Calculated properties

Task: estimate the HSE06 result for a neutral missing P atom (v_P) (next to 1 P and 4 Re) in Re3P4 (P-1) (periodic cell with 35 atoms).
Answer: density of states within about 0.4 eV of the Fermi level 0.297 states/eV per atom

Task: estimate the SCAN+rVV10 result for Ni2CuSn (Fm-3m).
Answer: density of states within about 0.4 eV of the Fermi level 0.568 states/eV per atom

Task: estimate the r2SCAN+D3(BJ)-ATM result for a neutral missing Y atom (v_Y) (site 2 of 2) in Pt12TaY3 (P4/mmm) (periodic cell with 32 atoms).
Answer: density of states within about 0.4 eV of the Fermi level 0.587 states/eV per atom

Q: What does PBEsol give for Se-site I (I_Se) in AuBa2Se (Cmcm) (1 out of 8)?
A: The density of states within about 0.4 eV of the Fermi level is 0.608 states/eV per atom.

Q: What does HSE06 give for In-site Cd (Cd_In) in InPd2Yb2 (P4/mbm) (1 out of 6) (remark: doubtful)?
A: The density of states within about 0.4 eV of the Fermi level is 0.380 states/eV per atom.

Q: What does PBEsol give for Ga-site Si (Si_Ga) in GaCr6As (Pm-3) (1 out of 4)?
A: The density of states within about 0.4 eV of the Fermi level is 0.759 states/eV per atom.

Q: What does GAM give for Au-site Ag (Ag_Au) in In3Au2Pd3 (P6_3/mcm) (1 out of 8)?
A: The density of states within about 0.4 eV of the Fermi level is 0.413 states/eV per atom.

Task: estimate the r2SCAN result for InBaO3 (Pm-3m).
Answer: density of states within about 0.4 eV of the Fermi level 0.880 states/eV per atom

Q: What does rVV10 give for Ti substituting for Bi (site 1 of 2) in Bi3Se4 (R-3m) (1 in 12)?
A: The density of states within about 0.4 eV of the Fermi level is 0.545 states/eV per atom, the spin polarisation near the Fermi level is 20.78 %, the net spin moment of the cell is 1.466 μB and the largest spin moment on one atom is 1.093 μB.

Q: What does r2SCAN-L give for RhPdBi4 (P4/mmm)?
A: The density of states within about 0.4 eV of the Fermi level is 0.542 states/eV per atom.

Q: What does r2SCAN give for Ba5RhAu2 (Pbam)?
A: The density of states within about 0.4 eV of the Fermi level is 0.683 states/eV per atom.

Task: estimate the r2SCAN result for PtTaTe5 (P2_1/m).
Answer: density of states within about 0.4 eV of the Fermi level 0.254 states/eV per atom

Task: estimate the LDA result for CuNi2Te4S2 (Cm).
Answer: density of states within about 0.4 eV of the Fermi level 0.577 states/eV per atom

Task: estimate the r2SCAN result for a neutral missing Ni atom (v_Ni) (site 1 of 2) in SnNi6Pt (P-6m2) (periodic cell with 24 atoms).
Answer: density of states within about 0.4 eV of the Fermi level 1.065 states/eV per atom, spin polarisation near the Fermi level -55.77 %, net spin moment of the cell 9.838 μB and largest spin moment on one atom 0.628 μB

Task: estimate the v2-sregTM result for AuBe12 (I4/mmm).
Answer: density of states within about 0.4 eV of the Fermi level 0.238 states/eV per atom

Q: What does r2SCAN+rVV10 give for Hf4PtSe6Te4 (P3m1)?
A: The density of states within about 0.4 eV of the Fermi level is 0.160 states/eV per atom.